First-principles data

crystal & symmetry & case & theory & remark & substitution energy [eV] \\
\hline
Ni-Al compound Ni$_{2}$Al$_{5}$ & P6$_{3}$/mmc, No. 194 & Co on the Ni site (9-fold site), substitution level 1/8 & SevenNet-l3i5 (machine-learned potential) & - & -0.18 \\
InGa3Te4 & P3m1 & Pb substituting for Ga (site 1 of 3), 1 in 12 & PET-OMat-S+D3(BJ) (machine-learned potential) & - & 0.93 \\
PtAuZn$_{2}$Ge$_{2}$ (platinum gold zinc germanide) & R3m, No. 160 & Al on the Ge site (next to 1 Au, 3 Pt and 6 Zn), substitution level 1/8 & PBE & doubtful: it includes the strain energy of another functional's geometry & -0.67 \\
Hf3ZrSe5Te3 & Pm & P substituting for Se (site 2 of 5), 1 in 10 & PBE+D3(BJ) & - & 1.48 \\
Ge$_{2}$SSe & Pmn2$_{1}$, No. 31 & N on the S site, substitution level 1/8 & PET-MAD-S 1.6 (machine-learned potential) & doubtful: it includes the strain energy of another functional's geometry & 1.73 \\
HfTa$_{3}$C$_{4}$ (hafnium tantalum carbide) & Pm$\bar{3}$m, No. 221 & P on the C site (next to 2 Hf and 4 Ta), substitution level 1/16 & r2SCAN & doubtful & 1.83 \\
Y-Ni-Al compound YNiAl & P31m, No. 157 & Cu on the Ni site (9-fold site), substitution level 1/9 & PBEsol & - & 0.39 \\
CuSi$_{2}$P$_{3}$ & P3m1, No. 156 & Ge on the P site (next to 4 Si), substitution level 1/12 & PBE & - & -0.16 \\
Sc$_{5}$AlN$_{6}$ (scandium aluminum nitride) & P2/m, No. 10 & Se on the N site (site 3 of 4), substitution level 1/12 & MACE-MPA-0 (machine-learned potential) & - & 3.04 \\
Sn$_{2}$Si$_{3}$ (tin silicide) & C2/m, No. 12 & Al on the Sn site (next to 1 Si and 3 Sn), substitution level 1/12 & r2SCAN & - & -0.52 \\
In$_{4}$P$_{2}$AsSb & P$\bar{4}$2m, No. 111 & Si on the Sb site, substitution level 1/4 & PBEsol & doubtful & 0.90 \\
Mo$_{4}$S$_{5}$Te$_{3}$ & P3m1, No. 156 & vanadium on the Mo site (site 4 of 4), substitution level 1/16 & LDA & doubtful: it includes the strain energy of another functional's geometry & -0.19 \\
ZnCd$_{3}$S$_{2}$Te$_{2}$ & Cmm2, No. 35 & Cu on the Zn site, substitution level 1/4 & MACE-MPA-0 (machine-learned potential) & - & 0.97 \\
Ga$_{4}$Al$_{3}$As$_{7}$ (gallium aluminum arsenide) & R3m, No. 160 & Si on the Al site (site 2 of 3), substitution level 1/9 & MACE-MPA-0 (machine-learned potential) & - & 1.12 \\
TiSnSe4 & P3m1 & Sb substituting for Se (site 3 of 4), 1 in 16 & r2SCAN+D3(BJ) & doubtful & 1.99 \\
NbMoS$_{4}$ (niobium molybdenum sulfide) & P$\bar{6}$m2, No. 187 & Sb on the Nb site, +3% (0001) epitaxial strain, dopant fraction 1/4 & r2SCAN+D3(BJ)+SOC & - & 4.78 \\
KCu$_{4}$S$_{3}$ (potassium copper sulfide) & P4/mmm, No. 123 & Se on the S site (4-fold site), substitution level 1/12 & PET-OMAD-S (machine-learned potential) & - & 0.30 \\
1T-NiTe2 & P-3m1 & Pb substituting for Ni, 1 in 9 & PBEsol & doubtful & 1.86 \\
GeSi$_{3}$O$_{8}$ & Cmmm, No. 65 & N on the O site (site 3 of 3), substitution level 1/32 & PBE & doubtful: it includes the strain energy of another functional's geometry & 4.24 \\
Ga$_{4}$PbSi (gallium lead silicide) & R3m, No. 160 & Mg on the Pb site, substitution level 1/4 & PBEsol & - & -0.29 \\
ScInN$_{2}$ (scandium indium nitride) & R$\bar{3}$m, No. 166 & Ge on the In site, biaxially strained by -2% in the (0001) plane ({111} in cubic notation), substituted fraction 1/7 & r2SCAN+rVV10 & doubtful: it includes the strain energy of another functional's geometry & 1.64 \\
Zn$_{5}$S$_{3}$Se$_{2}$ & I$\bar{4}$m2, No. 119 & Al on the Zn site (next to 4 S), substitution level 1/25 & MACE-MPA-0 (machine-learned potential) & - & -0.25 \\
MgZn$_{2}$O$_{3}$ (magnesium zinc oxide) & I$\bar{4}$m2, No. 119 & Y on the Mg site, -2.4% (001) epitaxial strain, dopant fraction 1/5 & PET-MAD-S 1.6 (machine-learned potential) & - & -0.98 \\
B1 ZrN & - & O on the N site, substitution level 1/16 & LDA & doubtful: it includes the strain energy of another functional's geometry & -1.29 \\